Simulation summary

Within one-shot HSE06 on r2SCAN+rVV10 orbitals and geometries, a free-standing (101) film of 3 cation layers cut from tetragonal (P42/nmc) Hf0.5Zr0.5O2 (indexed on a 3.6 × 3.6 × 5.2 Å cell, Hf and Zr in alternate planes, with 4 H2O taken up on each face per 45 Å² cell) (remark: the same calculation in r2SCAN+rVV10 missed its lab check; it may have no barrier to the lower form; only metastable) is found to have a surface energy per unit area (mean of both faces, relative to the crystal and free H2O at 0 K) of -0.2 J/m² and a [E(slab + n H2O) − E(bare slab) − n E(H2O)]/n of -0.956 eV.
An O atom (bonded to 2 In and 1 Ga at 1.83 to 2.16 Å) in amorphous In-Ga-Zn oxide (In:Ga:Zn = 1:1:2) (defect-free, quenched sample 4) was studied in HSE06 on r2SCAN geometries (remark: such values missed their lab check; a learned potential made the glass; the sign means little, as η is near 1), where its ¹⁷O quadrupolar coupling constant C_Q equals -4.47 MHz.
The Al-N pair (Al_{Zn}–N_{O}) in InGaZnO4 [P2/m] (Ga and Zn ordered in rows, charge +1, spin 1/2, on the O site with 2 Ga and 2 Zn at a mean 2.03 Å, about Cs symmetry, nucleus: O with 1 Al at 1.84 Å and 3 In at 2.22 to 2.23 Å, 2.7 Å from the atom with the most spin) was studied in r2SCAN on HSE06 geometries, where its quadrupolar coupling constant χ of oxygen-17 equals 0.19 MHz and its site spin magnetisation (Voronoi-cell integration) equals 0.038 electrons.
Within r2SCAN + transition-state theory with r2SCAN vibrations, Ni2Al3 [P-3m1] (stoichiometric crystal) (remark: this method missed its lab check on diffusion in compounds; leaves out a mechanism that could be faster; a lower path may exist) is found to have an activation energy for net-transport (non-tracer) diffusion of whole formula units along the c axis at 300 °C of 3.94 eV, a log10 of the mass-transport (not tracer) diffusion coefficient of whole formula units in cm²/s at 100 °C along the c axis of -53.6, a log10 of the mass-transport (not tracer) diffusion coefficient of whole formula units in cm²/s at 300 °C along the c axis of -35.1, a log10 of the mass-transport (not tracer) diffusion coefficient of whole formula units in cm²/s at 400 °C along the c axis of -29.9, a c-axis Arrhenius prefactor of the net-transport diffusivity of formula units, non-tracer of 0.4 cm²/s and a ΔV* of the net-transport diffusivity of whole formula units (not tracer), along c of 0.65 atomic volumes.
Within LDA, polar Pca2₁ Hf0.5Zr0.5O2 with cation-site Al and anion-site F fractions of 12.5% and 6.25% respectively (stress-free, one quasi-random Hf14Zr14Al4O60F4 cell, single domain, axis 1 the long one and 3 along the polarization as counted from fluorite) (remark: not checked against measurements; a more distorted form of the stress-free polar phase is lower) is found to have a stiffness coefficient C44 of 79 GPa, a stiffness coefficient C55 of 57 GPa and a stiffness coefficient C66 of 101 GPa.
Within r2SCAN+rVV10, an isolated slab with 8 metal-atom layers built from bulk ferroelectric Pca21 HfO2 in the (110) orientation (polar axis c, with 3 HCl taken up on each face per 36 Å² cell) (remark: not checked against measurements; some molecules are loosely bound and turn easily; sensitive to the arrangement of H) is found to have a mean bond length of Cl bound to 1 cation (at the face with the lower vacuum level) of 2.40 Å, a mean Bader charge of Cl bound to 1 cation (at the face with the lower vacuum level) of -0.64 e, an average bond length of 2-fold coordinated Cl at the surface with the lower vacuum level of 2.61 Å, a mean net Bader charge of Cl with 2 nearest-neighbor cations at the face with the lower E_vac of -0.67 e, an average bond length of 3-fold coordinated O at the surface with the lower vacuum level of 2.07 Å and a mean net Bader charge of O with 3 nearest-neighbor cations at the face with the lower E_vac of -1.30 e.
Within PBEsol, off-center Ta on Co's site in CoSi2 [Fm-3m] (remark: not checked against measurements) is found to have a formation energy relative to the most stable Ta site in the extreme Co-rich limit, where a native defect has zero formation energy of 1.93 eV, a formation energy relative to the most stable Ta site in the extreme Si-rich limit, where a native defect has zero formation energy of 1.08 eV and a ΔEf relative to the most stable Ta site (midpoint chemical potentials) of 1.51 eV.
Within r2SCAN+rVV10, Ga-substituted anatase TiO2 with 2 Ga on the Ti sublattice and 1 vacancy on the O sublattice per 12 f.u. (lowest arrangement found, stress-free, space group C2/m, the ideal anatase cell's axes a ≤ b) (remark: not checked against measurements) is found to have a lattice parameter a of 3.688 Å, a b-axis length of 3.805 Å, a cell length c of 9.810 Å, a volume per formula unit of 34.40 Å^3 and a greatest deviation of any interaxial angle from 90° of 1.4 degrees.
Within r2SCAN-D4//ωB97X-D3(BJ), the gas-phase fragmentation of Mg(O2CH) into atomic magnesium and O2CH (remark: not checked against measurements) is found to have a D_0 of 3.70 eV.
Within PBEsol on HSE06 geometries, substitutional Ni on the In site (Ni_{In}) in bixbyite In2O3 [Ia-3] (charge 0, spin 1/2, on the In site with 6 O at a mean 2.18 Å, about Ci symmetry, nucleus: In with 6 O at 2.11 to 2.25 Å, 3.79 Å from the atom with the most spin, mean of 2 alike) is found to have a NQCC of ¹¹⁵In of -133 MHz and a site spin magnetisation (Voronoi-cell integration) of 0.000 electrons.
the aqueous conversion of [As(C4H3O6)(OH)3]⁻ (octahedral, singlet, ligand bound by 2 alcohol O and 1 carboxyl O, protonated at carboxyl O) to [As(C4H4O6)(OH)4]⁻ (octahedral, singlet, ligand bound by 2 alcohol O, protonated at carboxyl O ×2) (balanced by liquid water; ligand, in any protonation state: L-tartrate) was studied in ωB97M-V/SMD//B3LYP-D4 with 12 explicit outer waters and a learned potential's vibrations (remark: not checked against measurements; unsure by about 10 kJ/mol), where its standard Gibbs free energy change at 25 °C equals 12.0 kJ mol⁻¹.
Within r2SCAN ΔSCF, substitutional N on the O site (N_{O}) in cuprite Cu2O (charge -1, atom: Cu with 1 N at 1.81 Å and 1 O at 1.87 Å, 1.8 Å from the defect) (remark: such values missed their lab check, which had only other elements) is found to have a Cu 2p binding energy shift with respect to the pristine bulk of -0.64 eV, an initial-state Cu 2p binding-energy shift with respect to the pristine crystal of -0.52 eV and a screening contribution to the Cu 2p binding-energy shift with respect to the pristine crystal of -0.12 eV.
Within PBEsol, polar orthorhombic (Pca21) ZrO2 with Ge on 12.5% of the cation sites, with the dopants clustered on neighbouring sites (stress-free, Zr28Ge4O64 cell, uniform polarization reversal through the tetragonal structure) (remark: not checked against measurements) is found to have a ferroelectric switching barrier of 27.8 meV per formula unit, an energy of the switched state relative to the initial state, with the dopant sites unchanged of -0.1 meV per formula unit and a Psp (half the switching charge along c) of 38.2 μC cm⁻².
Within PBEsol, the band of the Si-O stretch of OH bonded to Si (mixed with the motion of the slab's own bonds; bend of OH bonded to Si; the higher in wavenumber of 2 such; one mode per cell) at the reacting site after the step O-H* + HfCl4 → O-HfCl3* + HCl on Q³ α-cristobalite SiO2(101) surface (4.9 SiOH nm⁻²) (1.6 nm² cell) (remark: not checked against measurements; the product may have lower forms) is found to have an infrared intensity per cell for polarization perpendicular to the surface of 3.0 km/mol.
an adlayer of atomic N on Si-terminated IrSi(011) (axes b < a < c) (1.57 nm² cell) was studied in r2SCAN+rVV10//rev-vdW-DF2 (remark: not checked against measurements), where its E_f per adsorbate at 0.6 nm⁻² (average, referenced to N2(g)) equals 0.74 eV.
Within r2SCAN+rVV10 on rev-vdW-DF2 geometries, an ordered monolayer of the carboxylic acid C11H5F17O2 (R-COOH → RCOO* + ½ H2, R = 1H,1H,2H,2H-perfluorodecyl) on bare Cu(111) (3.64 molecules per nm², 2 per cell) (remark: this kind of calculation missed its lab check; such changes were mostly too negative) is found to have a work function shift ΔΦ on coating of 1.09 eV.
Within PBEsol + non-self-consistent spin-orbit coupling on rescaled r2SCAN geometries, Ta [Im-3m] (remark: not checked against measurements) is found to have a bulk Sharvin conductance per unit area in the [1-21] direction at 300 K of 1.82 ×10¹⁵ S/m².
Within scalar-relativistic ωB97M-V, an isolated neutral I–Bi atom pair (lowest electronic state found, relative to the separate atoms) (remark: not checked against measurements; lacks spin-orbit coupling, which matters here) is found to have an interaction energy at a separation of 2 Å of 5.980 eV, an interaction energy at a separation of 2.2 Å of 1.044 eV, an interaction energy at a separation of 2.4 Å of -1.211 eV and an interaction energy at a separation of 2.6 Å of -2.073 eV.
The reaction Hf(NEtMe)4 → Hf(NEtMe)3* + NEtMe* (Hf(NEtMe)4 = tetrakis(ethylmethylamido)hafnium) at a full inhibitor layer of butanethiol (bound by BuSH → C4H9* + S* + ½ H2; 2.7 per nm²) on clean (110) facet of W (1.48 nm² cell, gas at 10 Pa) was studied in transition-state theory on r2SCAN+rVV10 (remark: not checked against measurements; the inhibitors move aside, over an unknown barrier; with estimated vibrations), where its log10 of the pre-exponential factor for the reaction from the adsorbed state in s⁻¹ at 250 °C equals 9.6 and its log10 of the first-order rate constant for reaction of the adsorbed species, in s⁻¹, at 250 °C equals -13.1.
Randomly placed Si atoms on Rh sites in Rh [Fm-3m] (5.8 per 100 lattice sites) was studied in PBEsol, where its typical Si–Si nearest-neighbor distance equals 3.49 Å, its typical distance d(Si–Rh) to the closest Rh atom equals 2.58 Å and its typical Rh–Rh nearest-neighbor distance equals 2.64 Å.
The reaction H* + H* → H2(g) (recombinative desorption) at two neighbouring rebonded atoms at a step's foot (Si-H and Si-H) on rebonded SB-stepped Si(001)-2×1 surface (otherwise bare) (4.73 nm² cell) was studied in r2SCAN+rVV10 (remark: a structure isn't fully relaxed; other bonds change too; the steps were kept buckled, though a level form with spins is lower in some methods), where its ΔZPE of reaction (to separated products) equals -0.17 eV.
CH2CCHC(ads) on Ru(10-15) was studied in rev-vdW-DF2 (remark: this method missed its lab check), where its formation energy (reference species: CH4(g), H2(g)) equals 2.97 eV.
Within RPBE, B in an interstitial position (B_{i}) in TiSi [Pnma] (remark: not checked against measurements) is found to have a formation energy relative to the most stable B site in the extreme Ti-rich limit, where a native defect has zero formation energy of 2.77 eV, a formation energy relative to the most stable B site in the extreme Si-rich limit, where a native defect has zero formation energy of 0.30 eV and a ΔEf relative to the most stable B site (midpoint chemical potentials) of 1.17 eV.
m-HfO2 (P21/c) with 12.5 cat.% Si clustered on adjacent cation sites (stress-free, Hf28Si4O64 cell) was studied in LDA (remark: not checked against measurements; the monoclinic phase is strongly distorted), where its mean high-frequency relative permittivity equals 4.84.